Computed values

Formula, Space group, Case, Theory, Remark, Result
Ga4TeSeS2, P3m1, "Sb(Te) center, site fraction 1/4", r2SCAN+D4, "doubtful: the moment doesn't fit the electron count, so bands are partly filled on this k-mesh", net spin magnetic moment per cell 0.556 Bohr magnetons; largest on-site spin moment 0.121 Bohr magnetons
ZnMgSSe, P3m1, -, RPBE+D3, doubtful: it includes the strain energy of another functional's geometry, formation enthalpy -1.02 eV/atom
NbOI2, C2, "freestanding sheet, 2-layer", r2SCAN+rVV10, -, ionization potential (IP) 5.51 eV
delafossite InCuO2, R-3m, "Ti(In) center, site fraction 1/7", PET-OMat-S (machine-learned potential), -, substitution energy -3.04 eV